DFT results

| Crystal | Space group | Functional | Static dielectric constant ε$_0$ | observed |
|---|---|---|---|---|
| MgAgAs-type HoAuSn | - | DFT-r2SCAN | 20.4 | - |
| SiTe2 | Ibam | r2SCAN and r2SCAN+rVV10 | 8.9 | - |
| manganese scandium vanadium oxide (MnSc$_2$VO$_6$) | P1, triclinic | r2SCAN+U and HSE06 | 20.8 | - |
| ordered In$_{0.5}$Al$_{0.5}$P | I$\bar{4}$2d, tetragonal | DFT-r2SCAN | 11.0 | - |
| potassium phosphide (K$_2$P$_3$) | Fmmm, orthorhombic | r2SCAN and r2SCAN+rVV10 | 7.3 | - |
| NaBN$_2$H$_6$ | P2$_1$/c, monoclinic | DFT-r2SCAN | 4.4 | - |
| Al2O3 | Pbcn | DFT-r2SCAN | 11.6 | Al2O3 (corundum, R-3c): static permittivity = 9.8 (possibly at 500 C) |
| GaSiAsSe | P3m1, trigonal | r2SCAN and r2SCAN+rVV10 | 9.5 | - |
| Na4GeO4 | P-1 | DFT-r2SCAN | 6.3 | - |
| hafnium zirconium selenide (HfZr$_2$Se$_6$) | P$\bar{3}$m1, trigonal | r2SCAN and r2SCAN+rVV10 | 36.2 | - |